Simulation summary

1. PtRu2Ni [P-6m2, #187]: PBEsol E_f 0.16 eV atom⁻¹